Simulation summary

When the reaction Ti(CH3)Cp2* → Ti(CH3)(Cp)* + (Cp)* on N/Ti-terminated TiN(100) is calculated with RPBE//rev-vdW-DF2 (remark: this method puts whole depositions too far uphill), the reaction energy at infinite separation of the adsorbed species is -0.34 eV.